LDA gives Ti incorporated on the vanadium sublattice (8-fold site) in V5B2C (space group I4/mcm) (dopant: Ti, 5%) an electronic DOS in a window of about ±0.4 eV centered on the Fermi energy of 0.553 states/eV per atom.

HSE06 gives the YTaN2O (010) surface (space group Pmc2_1) (12.2 Å thin film) a mean nearest-neighbour distance of 2.020 Å, a vertical distance between the film's topmost and bottommost nuclei of 10.65 Å and a separation of the closest pair of atoms of 1.891 Å.

PET-OMat-S (machine-learned potential) predicts that In incorporated on the Ge sublattice (site 12 of 12) in ordered Sn0.0625Ge0.75Si0.1875 (space group Pm) (1 of 24 replaced) has a substitution energy of 0.86 eV.

r²SCAN+rVV10 gives a neutral Y-on-Pd antisite (site 2 of 5) in Y3VPd12 (space group P4/mmm) (32-atom cell, chemical potentials of the pure elements) a formation energy of -0.38 eV.

LDA gives ordered In0.2Ga0.2Al0.6N (space group Cm) a calculated width of the largest electronic gap close to E_F of 1.950 eV and a calculated energy gap between occupied and unoccupied states of 1.950 eV.

PBEsol gives P incorporated on the Se sublattice in Sc5Se4 (space group I4/m) (1 of 12 replaced) an electronic DOS in a window of about ±0.4 eV centered on the Fermi energy of 0.791 states/eV per atom.

EV93 predicts that Cd6Se4TeS (space group C222) has a CBM effective mass of 0.12 m₀.

HSE06+D3(BJ) gives a 2D sheet of PtInF6 (space group C2/m) (1 ML) a workfunction of 6.54 eV.